Calculated properties

compound, symmetry, theory, remark, energy of mixing from BeAg2SnS4 and BeAg2SnTe4 in the I-4 structure [meV/atom]
BeAg2SnTe2S2, C2, r²SCANh, doubtful: it includes the strain energy of another functional's geometry, 32.61